First-principles data

Task: estimate the B3LYP-D4/C-PCM with 12 explicit outer waters result for [CoI2(H2O)4] dissolved in water (S = 3/2 state in an octahedral environment).
Answer: average cobalt–iodine bond length 2.941 Å, mean Co–O(aqua) distance 2.111 Å, n_HB donated to outer-shell waters 7 and n_HB accepted from outer-shell waters 5